First-principles data

| formula | symmetry | case | functional | remark | result |
|---|---|---|---|---|---|
| Ca3AsClBr2 | P4/mmm | Ge substituting for As, 1 in 4 | GGA-PBEsol | doubtful: the moment doesn't fit the electron count, so bands are partly filled on this k-mesh | total spin magnetic moment of the cell 0.778 μ_B; max. atomic spin moment ms 0.282 μ_B |
| Cu2RhBa2 | R-3m, rhombohedral | iron at the copper position, 1 in 14 | r²SCAN | doubtful: the cells may be in different spin or electronic states, so their differences needn't come from the stated change | ΔE_sub 0.14 eV |